DFT results

compound  symmetry  case  method  remark  result
elementary step SiH$_{3}$CH$_{3}$* → SiH$_{2}$CH$_{3}$* + H* on NbSi$_{2}$(10$\bar{1}$2) (Si termination) with CH$_{3}$O pre-adsorbed at 7.8 per nm²  -  slab area 1.53 × 10⁻¹⁴ cm² per cell  optB88-vdW//rev-vdW-DF2  the same calculation in rev-vdW-DF2 missed its lab check on clean surfaces' barriers; the surface itself rearranges; the layer rearranges into a higher form than its reference, and a lower one may exist; the barrier may be far too high, as the top wasn't joined to the reactant; no saddle, as the path falls straight to the products  apparent activation energy along the proposed path, relative to the reactant in the gas phase 0.95 eV
zirconium disilicide  Cmcm  Y diffusing by the vacancy mechanism, on Zr's site, paired with a Zr vacancy, axes c < a < b  RPBE on r2SCAN geometries  the same calculation in r2SCAN missed its lab check  extrinsic diffusion activation energy (fixed vacancy concentration) 4.78 eV
2×1-reconstructed diamond(001) surface, otherwise fully H-terminated  -  reaction H(g) + SiH2Cl* → SiH2* + HCl(g) (abstraction by a radical) at a surface C atom, H on an adjacent C, 1.01 nm² surface cell  r2SCAN+rVV10  this method missed its lab check on barriers  forward reaction barrier from the adsorbed state 0.57 eV; apparent barrier referenced to separated reactants 0.48 eV; E$_{a}$,rev (from adsorbed products) 0.37 eV; overall activation energy, largest rise from any state to a later one, with desorption included 0.57 eV
hydroxylated anatase TiO$_{2}$(001) surface with a terminal OH density of 4.7 nm⁻²  -  reaction O-H* + Ti(OEt)4 → O-Ti(OEt)3* + EtOH (first ligand exchange), slab model with a 1.28 nm² lateral cell  RPBE//r2SCAN+rVV10  not checked against measurements  adsorption energy before reaction (negative if bound) 0.92 eV; energy change from the separated reactants to the separated products, at the energetically preferred site found 0.27 eV